First-principles data

With r²SCAN+rVV10, we obtain for the barium strontium antimonide Ba<sub>8</sub>SrSb<sub>6</sub> (R-3) a G-modulus of 13.3 GPa, a tensile modulus of 34.6 GPa, a Poisson's ratio (μ) of 0.30, a crystal density of 4.89 g/cm^3, a bulk modulus (K) of 28.8 GPa and an A^U of 0.54.
With r²SCAN+rVV10, we obtain for the 119Sn Mössbauer spectrum of rubidium tin vanadium chloride RbSnVCl<sub>6</sub> (P312) a chemical isomer shift of tin relative to SnO<sub>2</sub> or CaSnO<sub>3</sub> of 4.23 mm/s, a quadrupolar splitting for Sn of -0.29 mm/s, a Sn-site V<sub>zz</sub> of 3.55 ×10²¹ V/m² and an asymmetry parameter of the electric field gradient at Sn of 0.00.
Calculations on Ca2RhIn8 (P4/mmm) with r²SCAN yield a calcium 3d density of states at the Fermi energy per eV per calcium atom of 0.37, a rhodium 4d density of states at the Fermi energy per eV per rhodium atom of 0.35, an indium 5s density of states at the Fermi energy per eV per indium atom of 0.073 and an indium 5p density of states at the Fermi energy per eV per indium atom of 0.28.
With r²SCAN, we obtain for the Nb-Co-Rh compound NbCoRh (Cmcm) a ρλ product along the least favorable axis of 19.4 ×10⁻¹⁶ Ω m².
With HSE, we obtain for the thallium lanthanum cerium selenide Tl<sub>2</sub>LaCeSe<sub>4</sub> (P2/m) a calculated minimum vertical gap between the valence and conduction bands of 2.22 eV.
With r²SCAN+rVV10, we obtain for the Ba-Rh-Ag compound Ba<sub>8</sub>Rh<sub>3</sub>Ag (R-3m) a heat of formation of -0.17 eV per atom.
Calculations on the Sc-Cu-Au compound Sc<sub>6</sub>CuAu<sub>5</sub> (Cmmm) with r²SCAN yield a R at λ = 450 nm of 28 %, a R at λ = 550 nm of 30 %, a R at λ = 633 nm of 50 % and a R at λ = 650 nm of 52 %.
With r²SCAN, we obtain for the Y-Ru-Ir compound Y<sub>4</sub>RuIr (P2<sub>1</sub>/c) a DOS at E<sub>F</sub> of 0.47 per eV per atom.